| Compound | Symmetry | Functional | Computed least direct gap [eV] |
|---|---|---|---|
| CoBa2F6 | I4/mmm | r2SCAN | 1.74 |